DFT results

AlH(CH3)2 + CH3CH2OH → Al(CH3CH2O)(CH3)2 + H2 protolysis transition state in the gas phase, S = 0 pathway by ωB97X-D3(BJ) → length of the Al-H bond being cleaved 1.80 Å, order of the breaking aluminum-hydrogen bond from Mayer analysis 0.51, length of the H-O bond being cleaved 1.23 Å, order of the breaking hydrogen-oxygen bond from Mayer analysis 0.38, d(Al–O) of the forming bond 1.87 Å, Mayer bond order between the bond-forming Al and O atoms 0.65